Compound; System; Functional; Remark; Result
AlCl(OH)⁺ formation from gas-phase AlCl2(OH) (e⁻ + AlCl2(OH) → AlCl(OH)⁺ + Cl + 2e⁻); -; PBE0-D3(BJ)//ωB97X-D3(BJ); not checked against measurements; thermochemical threshold energy at 0 K 12.56 eV
gas-phase ion-pair formation e⁻ + Si(iBu)Cl2 → Si(iBu)Cl⁺ + Cl⁻ + e⁻; -; ωB97M-V//ωB97X-D3(BJ); not checked against measurements; thermochemical threshold energy at 0 K 7.81 eV
HCl + GeF(OH)2(OSiH3) reaction yielding SiH3(OH) + GeFCl(OH)2 in water; 1 molar in pure water, molecules treated as undissociated, explicit solvent omitted; r2SCAN-D4/SMD//B3LYP-D4; checked against only a few measurements; Gibbs energy of reaction at 25 °C -27.4 kJ/mol
InGaZnO4 (amorphous); "In atom (bonded to 5 O; 3.50 Å from the defect) at interstitial H (charge -1; as H on metal; nearest metals Ga at 1.5 Å, Zn at 2.3 Å, Ga at 2.5 Å, Ga at 2.9 Å and Zn at 3.0 Å)"; r²SCAN; "not checked against measurements; a learned potential made the glass; the structure isn't a minimum in HSE06; usually not the lowest form at this charge; without the cell's charged background, about 0.2 eV higher per unit of positive charge; with the core hole its sign may differ"; "initial-state In 1s binding-energy shift (relative to its element's mean in the defect-free film) -0.28 eV; initial-state In 1s binding-energy shift (relative to the same atom without the defect) 0.25 eV"
SnO2:Mo (P42/mnm, 6.25% of the Sn sublattice, [Mo] = 1.7×10²¹ cm⁻³); neutral dopants in a periodic supercell, undoped r2SCAN lattice parameters, without SOC; HSE06 on r2SCAN geometries; "not checked against measurements; one dopant per cell can't show mixed charge states"; number of free carriers per dopant in the host's bands 0.00
gas-phase dipolar dissociation e⁻ + InH3(PH3) → InH3⁻ + PH3⁺ + e⁻; -; CCSD(T)//ωB97X-D3(BJ); not checked against measurements; thermochemical threshold energy at 0 K 9.64 eV
otherwise H-covered 4H-SiC(11-20); reaction H(g) + Cl* → HCl(g) (abstraction by a radical) at a surface Si atom, a neighbouring C bears H, 1.07 nm² cell; RPBE//r2SCAN+rVV10; not checked against measurements; "adsorption energy before reaction (negative if bound) 0.08 eV; reaction energy (from the separated reactants to the separated products) -0.24 eV; reaction energy (from the separated reactants to the adsorbed products, before desorption) -0.21 eV; desorption energy of the gaseous product -0.03 eV"
wurtzite Al0.67Sc0.33N in which Si replaces 4.17% of the cations and C replaces 4.17% of the anions; σ = 0, single SQS configuration, Al30Sc16Si2C2N46; r2SCAN+rVV10; -; "static permittivity perpendicular to c (at fixed strain) 9.70; static permittivity along c (at fixed strain) 13.75"